Computed values

Q: What does r2SCAN meta-GGA give for Cu4Zr2YGe4 (space group Immm)?
A: The interband imaginary permittivity ε″ at 3 eV is 18 and the interband imaginary permittivity ε″ at 5 eV is 11.